- Sc₅AsSe₄ (space group #71), (100) facet, 3.8-Å-thick slab: DFT (PBEsol) (remark: doubtful: the cell's symmetry or starting geometry may have kept it from a lower structure) work function Φ 3.36 eV
- beryllium silver tin sulfide (BeAg₂SnS₄) (space group #82): BEEF-vdW theoretical band-gap energy 1.05 eV